{"compound": "Lu5GaS9", "space_group": "P-1", "system": "N on S's site, site 2i at 0.48 0.33 0.04", "method": "r²SCAN with HSE06 band edges", "300 K emission peak width (FWHM) for capture of a CBM electron by the 0 charge state [eV]": 0.39}
{"compound": "wurtzite-derived Mg₂PN₃", "system": "Cu at an interstitial site (Cuᵢ), defect formation energy minimized over growth conditions", "method": "r²SCAN with HSE06 band edges", "midgap formation energy [eV]": 4.94}
{"compound": "LaNiZn (0001) surface", "space_group": "P-62m", "system": "outermost layer La₃Ni, subsurface Ni₂Zn₃", "method": "r2SCAN", "work function φ [eV]": 2.8}
{"compound": "AgCuSnTe3", "space_group": "P21/m", "system": "(001) surface, ending in AgTe2 over Sn", "method": "r²SCAN+rVV10", "work function φ [eV]": 4.6}